Formula & Symmetry & System & Functional & Remark & Result \\
\hline
SbVO4 & Cmmm & lattice parameters set to SbNbO4 values & DFT (PBEsol) & doubtful & calculated band-gap energy 0.00 eV \\
Si8C5Ge3 & Pm & at 20 GPa & DFT (PBEsol) & - & density of electronic states g(E) within roughly 0.4 eV on either side of the Fermi level 0.178 states/eV per atom \\